When hexagonal ferrous telluride (-1% [0001] uniaxial strain) is calculated with DFT (LDA), the magnetization M is 0.97 Bohr magnetons per atom.
We ran RPBE on tetragonal barium iron arsenide (I4/mmm, No. 139) and found that its magnetization M is 0.00 Bohr magnetons per atom.
When Fe$_{3}$CoNi$_{2}$P$_{3}$ (iron cobalt nickel phosphide) (Amm2, No. 38) is calculated with DFT-PBE, the magnetization M is 0.52 Bohr magnetons per atom.
We ran DFT-PBEsol on a two-dimensional crystal of VCrBr$_{6}$ (vanadium chromium bromide) and found that its magnetization M is 0.62 Bohr magnetons per atom.
We ran DFT-PBE on CoCu intermetallic (P$\bar{6}$m2, No. 187) (same cell size and shape as CoPd) and found that its magnetization M is 0.88 Bohr magnetons per atom.
We ran PBE+U on MgNiSiO$_{4}$ (Pnma, No. 62) and found that its magnetization M is 0.00 Bohr magnetons per atom.
When Lu$_{2}$Co$_{3}$Si$_{5}$ (lutetium cobalt silicide) (Ibam, No. 72) is calculated with revPBE, the magnetization M is 0.03 Bohr magnetons per atom.
When LaCrSeO6 (P-31c) is calculated with PBE+U, the magnetization M is 0.33 Bohr magnetons per atom.
When RbAgVO$_{3}$ (rubidium silver vanadium oxide) (Cmcm, No. 63) is calculated with DFT-r2SCAN, the magnetization M is 0.17 Bohr magnetons per atom.
We ran DFT-PBEsol on iron orthotantalate (F222, No. 22) (+1.6% uniaxial deformation along [100], cell otherwise fixed) and found that its magnetization M is 0.00 Bohr magnetons per atom.
We ran revPBE on Li$_{2}$VO$_{3}$ (lithium vanadium oxide) (Cc, No. 9) (ferromagnetic order) and found that its magnetization M is 0.17 Bohr magnetons per atom.
When MnS (I-4m2) (+2% biaxial strain in the (001) plane) is calculated with DFT-PBE, the magnetization M is 0.00 Bohr magnetons per atom.
We ran RPBE on MnSbO$_{3}$ (R3m, No. 160) (-3% (0001) biaxial strain, out-of-plane dimension fixed) and found that its magnetization M is 0.80 Bohr magnetons per atom.
We ran LAK on Sc$_{2}$BiFeO$_{6}$ (scandium bismuth iron oxide) (Cm, No. 8) and found that its magnetization M is 0.50 Bohr magnetons per atom.
We ran DFT (LDA) on RhCo$_{3}$ intermetallic (Cmmm, No. 65) ((010) plane strained biaxially by +1.6%) and found that its magnetization M is 1.38 Bohr magnetons per atom.
When Pb$_{2}$FeNbO$_{6}$ (lead iron niobium oxide) (P4/mmm, No. 123) ((100) plane strained biaxially by +1.5%) is calculated with DFT-r2SCAN, the magnetization M is 0.48 Bohr magnetons per atom.
When VCo$_{4}$Ge$_{2}$ (vanadium cobalt germanide) (P4$_{2}$/mnm, No. 136) is calculated with DFT-PBE, the magnetization M is 0.94 Bohr magnetons per atom.
We ran DFT-r2SCAN on MnCoNi$_{6}$ intermetallic (C2/m, No. 12) and found that its magnetization M is 1.22 Bohr magnetons per atom.
We ran SCAN on MnCo$_{4}$Ni$_{3}$ intermetallic (P$\bar{4}$m2, No. 115) and found that its magnetization M is 1.59 Bohr magnetons per atom.
We ran r2SCAN+rVV10 on MnSeO4 (Cmcm) and found that its magnetization M is 0.83 Bohr magnetons per atom.
When Sr2WCrO6 (Fmmm) is calculated with DFT-r2SCAN, the magnetization M is 0.00 Bohr magnetons per atom.
When LaCo$_{2}$P$_{2}$ (lanthanum cobalt phosphide) (I4/mmm, No. 139) (same cell size and shape as LaRu$_{2}$P$_{2}$) is calculated with DFT-PBE, the magnetization M is 0.35 Bohr magnetons per atom. Measurements on unstrained LaCo2P2 (tetragonal, I4/mmm) find a saturation moment per atom of 0.156 μB (magnetic measurement).
When MnFePtNi$_{5}$ intermetallic (Pmm2, No. 25) (same cell size and shape as MnFeCoNi$_{5}$) is calculated with BLYP, the magnetization M is 1.13 Bohr magnetons per atom.
We ran DFT-PBEsol on Co$_{3}$Au$_{3}$Sn$_{2}$ intermetallic (R$\bar{3}$m, No. 166) and found that its magnetization M is 0.43 Bohr magnetons per atom.
When AgCoSn$_{2}$O$_{6}$ (silver cobalt tin oxide) (C222, No. 21) is calculated with PBE+U, the magnetization M is 0.00 Bohr magnetons per atom.
We ran DFT-PBE on V$_{6}$Fe$_{16}$Si$_{7}$ (vanadium iron silicide) (Fm$\bar{3}$m, No. 225) and found that its magnetization M is 0.48 Bohr magnetons per atom.
When CuNiF$_{4}$ (copper nickel fluoride) (Cmmm, No. 65) (+3% [100] uniaxial strain) is calculated with DFT-PBE (remark: doubtful), the magnetization M is 0.17 Bohr magnetons per atom.
When Cu$_{2}$InAlO$_{5}$ (copper indium aluminum oxide) (P6$_{3}$/mmc, No. 194) is calculated with DFT-r2SCAN, the magnetization M is 0.22 Bohr magnetons per atom.
We ran WC on rutile chromium(IV) oxide (P4$_{2}$/mnm, No. 136) and found that its magnetization M is 0.67 Bohr magnetons per atom. Experiment gives it a saturation moment per atom of 0.677 μB.
When Y$_{3}$Ni$_{13}$B$_{2}$ (yttrium nickel boride) (P6/mmm, No. 191) is calculated with DFT-PBE, the magnetization M is 0.01 Bohr magnetons per atom. Experiment gives Y3Ni13B2 (phase not stated) a saturation moment per atom of 0.0139 μB (5 K, in 5 T, weak ferromagnetism).
We ran DFT-PBE on ordered VTa$_{0.5}$Nb$_{0.5}$O$_{4}$ (C2/m, No. 12) (-3% [100] uniaxial strain) and found that its magnetization M is 0.33 Bohr magnetons per atom.
When Fe2PBr (R3m) is calculated with DFT-PBEsol, the magnetization M is 0.82 Bohr magnetons per atom.